DFT results

1. AlB2 [P6/mmm], -1.2% uniaxial strain along [11-20]: DFT (PBEsol) lowest optical phonon at the zone centre (negative if imaginary) 299.2 cm⁻¹
2. Gd2ScInO [P4/mmm, tetragonal]: PBEsol+U (remark: not the ground state) volume 20 Å³/atom